α-quartz silica, C at the O position paired with a Cu interstitial, charge 0, spin 1/2, about C1 symmetry, nucleus: Si with 3 O at 1.63 to 1.65 Å and 1 C at 1.76 Å, 1.76 Å from the atom with the most spin, mean of 2 alike; HSE; Voronoi spin population of the atom 0.027 electrons; Ns↑ − Ns↓ in the atom's PAW sphere -0.004 electrons; d-orbital spin population in the atom's PAW sphere 0.011 electrons
clean (110) surface of NiAl, surface Ni atom (bonded to H, 6 Al and 4 Ni, and to Al of the adsorbate; level with the adsorbate-free surface's top heavy atom) beside intact adsorbed AlHMe2, adsorbate coverage of 1.08 per nm²; r²SCAN ΔSCF on r²SCAN+rVV10 geometries (remark: its lab check passed, but had no case like this; partly dissociated, with a bond stretched by over 18%); nickel 2p3/2 electron binding energy below the Fermi level after calibration against a single experimental peak 853.27 eV; Ni 2p3/2 core-level shift with respect to the substrate line 0.40 eV; initial-state component of the Ni 2p3/2 binding energy shift with respect to the substrate line 0.46 eV; core-hole screening contribution to the Ni 2p3/2 BE shift relative to the substrate signal -0.06 eV
Hf(OMe)4 adsorbed on amorphous Al2O3 with 7.2 OH per nm², 0.90 intact molecules per nm²; r²SCAN+rVV10 (remark: partly dissociated, with a bond stretched by over 18%; one small patch, and a learned potential made the glass; the surface is metastable, as it has a lower form; a bond of the surface opens); substrate deformation energy E_def,sub 4.25 eV; ΔE_def of the adsorbate 3.70 eV; E_int between the deformed adsorbate and surface -10.91 eV; dispersion component of the adsorption energy from the nonlocal correlation functional -0.77 eV
gas-phase dissociative ionization e⁻ + SiMeCl → SiMe⁺ + Cl + 2 e⁻; PBE0-D3(BJ)//ωB97X-D3(BJ) (remark: not checked against measurements); thermochemical reaction threshold ΔE(0 K) 11.59 eV